First-principles data

At the r²SCAN+D3(BJ) level, the (100) surface plane of Na2TlPO4 [I-42m, No. 121] (film thickness 8.4 Å) shows a surface energy σ of 0.7 J/m^2.
At the SevenNet-0+D3(BJ) (machine-learned potential) level, ZnBi2F12 [P-1] shows a formation energy of -1.9 eV/atom.
At the HISS level, ZrGe3O8 [P2, No. 3] (remark: doubtful) shows a harmonic average of the effective mass of holes over crystal directions of 1.961 mₑ.
At the r2SCAN meta-GGA level, CsAuTe2Se [C2/c, No. 15] shows an electron band mass of 0.87 mₑ.
According to r²SCAN+rVV10, the (100) surface plane of Cr2AlB2 MAB phase (film thickness 5.8 Å) has a vacuum work function of 4.4 eV.
According to r2SCAN meta-GGA, the (11-20) surface plane of SrPtO3 [R-3, No. 148] (film thickness 11.1 Å) has an IP of 4.7 eV.
At the HSE06 hybrid DFT level, InAl4AsPSb3 [Cm, No. 8] shows an average volume per atom of 27 Å3/atom.
At the TASK level, Na substituting for Li in LiBaBO3 [P21/c] (1 in 4) shows a calculated width of the largest electronic gap close to EF of 6.229 eV and a calculated highest occupied to lowest unoccupied eigenvalue gap of 6.229 eV.
According to r²SCAN+rVV10, the (001) surface plane of scheelite-type LiScF4 (film thickness 10.0 Å) has an IP of 9.7 eV.
At the GGA-PBEsol level, the (11-20) surface plane of CaNbB4 [P6/mmm, No. 191] (film thickness 6.2 Å) shows a vacuum work function of 3.7 eV.
According to MACE-MPA-0 (machine-learned potential), the (110) surface of CaCuAs [I41md] (4.3 Å film) has a surface energy σ of 0.8 J/m^2.
At the rev-vdW-DF2 level, a (10-10) film of CrPdP (~11 Å thick) shows a magnetization M of 1.0 μ_B/atom.
At the r²SCAN+rVV10 level, a neutral antimony-on-aluminum antisite defect in Al2BiSbO8 [Cmmm, No. 65] (supercell of 24 atoms) shows a calculated highest occupied to lowest unoccupied eigenvalue gap of 0.000 eV.
According to mTASK, the (100) surface plane of GaAl2As3 [Pmn21, No. 31] (film thickness 12.1 Å) has an IP of 5.5 eV.
At the GGA-PBEsol level, Sc2HfFe9 [R-3m] shows a cell parameter a of 4.762 Å and a c of 23.54 Å.
According to r2SCAN meta-GGA, the (11-20) surface plane of Zr2GaC [R3m, No. 160] (film thickness 4.9 Å) has a N(E) within ~0.2 eV of EF of 0.709 states/eV per atom.